| Formula | System | Method | Remark | Result |
|---|---|---|---|---|
| V_O in a-InGaZnO4 (cooling rate 3 K/ps) | 168-atom sample no. 1 | r2SCAN + transition-state theory | a learned potential made the glass; not checked against measurements | log10 of the effective defect diffusivity in cm²/s at 100 °C, Fermi level at the conduction band minimum, including trapping at charge 0 -21.0; log10 of the effective defect diffusivity in cm²/s at 200 °C, Fermi level at the conduction band minimum, including trapping at charge 0 -16.6; log10 of the effective defect diffusivity in cm²/s at 300 °C, Fermi level at the conduction band minimum, including trapping at charge 0 -13.7; log10 of the effective defect diffusivity in cm²/s at 400 °C, Fermi level at the conduction band minimum, including trapping at charge 0 -11.8 |
| O-site vacancy in 2:1 In:Ga amorphous oxide (cation atomic ratio) | 180-atom sample no. 7 | HSE06 + transition-state theory with r2SCAN prefactors | a learned potential made the glass; not checked against measurements; corrected for the glass's own relaxation | log₁₀ Dq (cm² s⁻¹), q = +2, at 100 °C -19.0; log₁₀ Dq (cm² s⁻¹), q = +2, at 200 °C -15.1; log₁₀ Dq (cm² s⁻¹), q = +2, at 300 °C -12.6; log₁₀ Dq (cm² s⁻¹), q = +2, at 400 °C -10.8 |